Within PBEsol, HfTa2C3 [Immm, no. 71] (remark: doubtful: it includes the strain energy of another functional's geometry) is found to have an energy of mixing from TaC and HfC in the Fm-3m structure of -26.45 meV/atom.
The (001) surface of Ti3CN2 [I4/mmm] (19.1 Å film) was studied in WC (remark: doubtful: it includes the strain energy of another functional's geometry), where its surface energy equals 1.33 J/m².
Within PBEsol, Ta3VZr4C4N4 [P3m1, no. 156] is found to have a density of 9.632 g/cm³, a mean distance to the nearest neighbour of 2.220 Å, a lattice constant a of 6.080 Å, a lattice constant c of 5.724 Å, a mean distance from Ta to its 6 nearest neighbours of 2.216 Å and a mean distance from V to its 6 nearest neighbours of 2.189 Å.
Experimentally, Be2B (Fm-3m) has a formation enthalpy of -16.7 kcal/mol (298 K). Within RPBE, antifluorite Be2B [Fm-3m, no. 225] (remark: doubtful: it includes the strain energy of another functional's geometry) is found to have a formation energy of 0.07 eV per atom.